Simulation summary

bare W(110), HfCl4 adsorbed on a full inhibitor layer of 1,2,4-triazole (bound by triazole → C2H3N3*; 2.7 per nm²), less one molecule per cell,, 1.48 nm² cell by r2SCAN+rVV10 -> d(Cl_ads–W_surf), shortest 2.54 Å, d(Hf_ads–W_surf), shortest 2.74 Å, height of the precursor Hf atom above the topmost heavy atom of the undisturbed layer 0.2 Å, net QTAIM (Bader) charge of the adsorbed species -0.75 e